First-principles data

compound  space group  case  theory  remark  quadrupolar coupling constant of ruthenium-101 [MHz]
monoclinic HfO2  P21/c  Ru on Hf's site, charge -1, spin 1/2, about C1 symmetry, nucleus: Ru with 6 O at 1.99 to 2.23 Å, part of the defect and with the most spin  r2SCAN on HSE06 geometries  not checked against measurements; the sign means little, as η is near 1  130